Relaxed structures from a DFT study of a free-standing (110) film of 2 cation layers cut from tetragonal (P42/nmc) Hf0.5Zr0.5O2; indexed on a 3.6 × 3.6 × 5.2 Å cell, Hf and Zr in alternate planes, bare

They can include metastable forms, forms that only their symmetry keeps from distorting, and reference structures, such as a clean host or a free molecule. Many lattices were held, and may come from another functional. Learned potentials proposed many of the starting structures, and made any amorphous part.

A film (2 Hf, 8 O and 2 Zr atoms), relaxed in r2SCAN+rVV10:
12
Lattice="5.0625 0 0 0 5.1806 0 0 0 18.9" pbc="T T F"
O 1.284 1.763 6.991
O 4.155 4.677 7.739
Zr 2.499 0.551 8.19
Hf 0.156 2.904 8.153
O 3.39 2.293 8.57
O 0.939 1.479 9.445
O 1.406 4.061 9.467
O 3.393 0.695 10.343
Hf 2.495 2.442 10.662
Zr 0.145 0.099 10.814
O 4.121 3.484 11.171
O 1.292 1.316 11.909
